DFT results

At the r2SCAN+D4 level, CsCl-type KH in Pm3̄m shows a static dielectric constant of 9.5.

At the DFT-HSE06 level, IrRhPt10 in I4/mmm shows a density of states within about 0.4 eV of the Fermi level of 1.108 states/eV per atom.